| Compound | Symmetry | System | Theory | Ge–S nearest-neighbour bond length for charge +4 [Å] | Displacement of Ge from the lattice site in charge state +4 [Å] | Ge–Hf nearest-neighbour bond length for charge 0 [Å] | Displacement of Ge from the lattice site in charge state 0 [Å] | Ge–Hf nearest-neighbour bond length for charge -1 [Å] | Displacement of Ge from the lattice site in charge state -1 [Å] |
|---|---|---|---|---|---|---|---|---|---|
| 1T-hafnium disulphide | #164 | Ge replacing S (Ge_{S}) | DD-RSH-CAM | 2.40 | 1.62 | 2.80 | 0.35 | 2.66 | 0.38 |